First-principles data

Task: estimate the PET-OMat-S (machine-learned potential) result for YAlN2 (No. 156) (-2% (0001) biaxial strain).
Answer: total energy per atom referenced to zero strain 6.466 meV/atom and average in-plane stress (tensile positive) -3.758 GPa

Q: What does PET-OMat-S (machine-learned potential) give for AgCuAl (No. 156)?
A: The formation energy per atom is -0.02 eV/atom.